Computed values

CsCdBr3 (P63/mmc) by r2SCAN+rVV10 -> hole effective mass mh* in the (001) plane 1.2 m0, hole mass parallel to the c-axis 2.4 m0